Calculated properties

Compound	Space group	Theory	Volume [Å³/atom]
Ga₃In₂N₃As₂	R3m	DFT (LDA)	16.3